DFT results

r2SCAN meta-GGA predicts that a substrate-free layer, 1.42 nm thick, parallel to the (001) plane of Os₂Al₃ (space group No. 139) (atomic layers: 10, termination: Al on Os (both surfaces), as-cut outer layer spacing: 1.26 Å) has a relaxed d_1,2 (top layer = 1) of 1.163 angstrom, a relaxed d_2,3 (top layer = 1) of 1.557 angstrom and a relaxed d_3,4 (top layer = 1) of 1.488 angstrom.
r2SCAN meta-GGA predicts that a free-standing 5.05 nm thick (110) film of RhAl (space group Pm-3m) (24 atomic layers) has a relaxed d_1,2 (top layer = 1) of 2.109 angstrom, a relaxed d_2,3 (top layer = 1) of 2.100 angstrom and a relaxed d_3,4 (top layer = 1) of 2.103 angstrom.
r2SCAN meta-GGA predicts that a substrate-free layer, 1.83 nm thick, parallel to the (112) plane of Pt₂Si (space group No. 139) (thickness of 9 atomic planes) has a relaxed d_1,2 (top layer = 1) of 1.980 angstrom, a relaxed d_2,3 (top layer = 1) of 2.017 angstrom and a relaxed d_3,4 (top layer = 1) of 2.033 angstrom.
r2SCAN meta-GGA predicts that a substrate-free layer, 3.12 nm thick, parallel to the (001) plane of WSi₂ (space group No. 139) (atomic layers: 24, termination: Si on W (both surfaces), as-cut outer layer spacing: 1.29 Å) has a relaxed d_1,2 (top layer = 1) of 1.247 angstrom, a relaxed d_2,3 (top layer = 1) of 1.267 angstrom and a relaxed d_3,4 (top layer = 1) of 1.293 angstrom.
r2SCAN meta-GGA predicts that a substrate-free layer, 1.17 nm thick, parallel to the (111) plane of HfN (space group No. 225) (9-atomic-layer slab with two Hf-terminated surfaces) (remark: magnetic here, unlike the bulk, perhaps spuriously) has a relaxed d_1,2 (top layer = 1) of 1.315 angstrom, a relaxed d_2,3 (top layer = 1) of 1.242 angstrom and a relaxed d_3,4 (top layer = 1) of 1.334 angstrom.